Simulation summary

Calculations on the band of the Hf-N stretch of N bonded to two C and Hf (mixed with the rock of CH3 bonded to C; rock of CH3 bonded to N; 2 modes per cell) at the reacting site after the step N-H* + Hf(NEtMe)4 → N-Hf(NEtMe)3* + HNEtMe on α-cristobalite SiO2(101) with 4.9 NH2 per nm² (1.6 nm² cell) with r2SCAN+rVV10 (remark: such values missed their lab check in r2SCAN+rVV10; one of several forms of this termination; the product may have lower forms) yield a lower end of the band's harmonic frequency range of 564 cm⁻¹, a highest harmonic normal-mode frequency within the band of 571 cm⁻¹, an ω$_{harm}$ for an E-field along the surface normal of 571 cm⁻¹ and an IR frequency in the harmonic approximation, with the E-field along the surface of 566 cm⁻¹. With r2SCAN+rVV10, we obtain for the band of the rock of CH3 bonded to N (mixed with the rock of CH3 bonded to C; the lower in wavenumber of 2 such; 7 modes per cell) at the reacting site after the step Hf(NEtMe)4 → Hf(NEtMe)3* + NEtMe* on bare Si(100), with buckled dimers (p(2×2)) (1.2 nm² cell) (remark: the product may have lower forms) a lower end of the band's harmonic frequency range of 1090 cm⁻¹ and a highest harmonic normal-mode frequency within the band of 1139 cm⁻¹.